* amorphous Ti64Ca36: DFT (r2SCAN) (remark: a learned potential made the glass) volumetric mass density 2.873 g cm⁻³, mean coordination number 11.9, average bond length d$_{avg}$ 3.261 Å, energy of formation ΔE$_f$ 0.268 eV atom⁻¹
* amorphous 58.7SiO$_2$-28.6Al$_2$O$_3$-12.7Y$_2$O$_3$ (mol%): a learned potential volumetric mass density 3.028 g cm⁻³, atomic number density ρ$_0$ 74.93 atoms/nm³, average cation CN 4.576